Computed values

Q: What does HSE06 ΔSCF on r2SCAN geometries give for a Cl-on-C substitution next to a Sc-on-Si substitution in 4H-carborundum (4H polytype, charge 0, on the C site with 4 Si at 1.89 Å and the Si site with 4 C at 1.88 to 1.89 Å, atom: Cl with 3 Si at 2.23 to 2.65 Å and 1 Sc at 2.47 Å, part of the defect) (remark: such values missed their lab check, which had only other elements)?
A: The Cl 2p XPS chemical shift vs. Cl on the C site (q = +3) is -1.83 eV.

Task: estimate the r2SCAN ΔSCF result for a Cl-on-Se substitution next to a Mo-on-W substitution in 2H-tungsten(IV) selenide (2H polytype, at the measured lattice, charge +1, atom: Cl with 1 Mo at 2.47 Å and 2 W at 2.47 Å, part of the defect) (remark: such values missed their lab check, which had only other elements).
Answer: Cl 2p XPS chemical shift vs. Cl on the Se site (q = +1) -0.12 eV, initial-state Cl 2p binding-energy shift with respect to the Cl_Se defect with charge +1 -0.11 eV and final-state relaxation contribution to the Cl 2p BE shift (reference: Cl on the Se sublattice at charge +1) -0.01 eV